Cu3NiIr2Co2 [P1], +0.8% biaxial strain parallel to (001) / DFT (PBE) / net magnetic moment μ 0.6 μ_B/atom
L12 Ni3Pt [Pm-3m] / revPBE / net magnetic moment μ 0.6 μ_B/atom; vs experiment: saturation moment per atom 0.415 μB (Cu3Au type, 0 K, ordered state)
NiAs-type chromium monotelluride [P63/mmc], +2.4% biaxial strain parallel to (11-20) / BLYP / net magnetic moment μ 1.8 μ_B/atom; vs experiment: unstrained CrTe (P63/mmc): saturation moment per atom 1.25 μB (0 K)
VTiO4 [I-4m2] / DFT (PBE) / net magnetic moment μ 0.2 μ_B/atom
Mn10Sr3O17 [R-3m] / PBE+U / net magnetic moment μ 1.4 μ_B/atom
CoMnGe [P63/mmc], +2% biaxial strain parallel to (0001) / DFT-LDA / net magnetic moment μ 1.0 μ_B/atom; vs experiment: unstrained CoMnGe (Ni2In type, P63/mmc): saturation moment per atom 0.92 μB (approximate)
manganese telluride (MnTe) [P63/mmc], +1.5% biaxial strain parallel to (11-20) / r2SCAN meta-GGA / net magnetic moment μ 0.0 μ_B/atom
MnNa2Ge2O6 [Fdd2] / PBE+U / net magnetic moment μ 0.5 μ_B/atom
MnSe [P63/mmc] / rSCAN / net magnetic moment μ 0.0 μ_B/atom
TiCdSnTe4 [R3m] / r2SCAN meta-GGA / net magnetic moment μ 0.1 μ_B/atom
ReFeO4 [C2/m] / r2SCAN meta-GGA / net magnetic moment μ 0.7 μ_B/atom
LiGaVS4 [Imma], +3% biaxial strain in the (100) plane, other dimensions held / DFT (PBEsol) / net magnetic moment μ 0.1 μ_B/atom
H4CoO2BrCl [Cm], ferromagnetic (110) planes stacked antiferromagnetically / DFT (PBE) / net magnetic moment μ 0.0 μ_B/atom
CrBiKO3 [Imm2] / DFT (PBEsol) / net magnetic moment μ 0.5 μ_B/atom
TiCu [Pm-3m], same cell size and shape as CuZr / HSE06 hybrid DFT (remark: doubtful) / net magnetic moment μ 0.6 μ_B/atom
MnCr2S4 [C2/m], +1.2% uniaxial strain along [010] / revTPSS / net magnetic moment μ 0.1 μ_B/atom; vs experiment: unstrained MnCr2S4 (spinel, Fd-3m): saturation moment per atom 0.171 μB (canted Yafet-Kittel spin structure)
Heusler Co2FeGe, under 5 GPa pressure / DFT (PBE) / net magnetic moment μ 1.4 μ_B/atom; vs experiment: Co2FeGe (L2_1, Fm-3m) at ambient pressure: saturation moment per atom 1.43 μB
InMo4Se8 [F-43m] / DFT (PBEsol) / net magnetic moment μ 0.1 μ_B/atom
MnGd3B5Si2 [Cmcm] / PBE+U / net magnetic moment μ 1.9 μ_B/atom
Pb2RuNbO6 [P4/mmm] / DFT-LDA / net magnetic moment μ 0.1 μ_B/atom
Co4NbTa [R-3m], -3% [1-100] uniaxial strain, lateral dimensions fixed / DFT (PBEsol) / net magnetic moment μ 0.0 μ_B/atom
Ca7Fe4Ge13 [P4/m] / DFT (PBE) / net magnetic moment μ 0.2 μ_B/atom
Mn2FeNi9 [Cmmm] / DFT (PBE) / net magnetic moment μ 1.2 μ_B/atom
CrCoLiF6 [P-31c] / PBE+U / net magnetic moment μ 0.3 μ_B/atom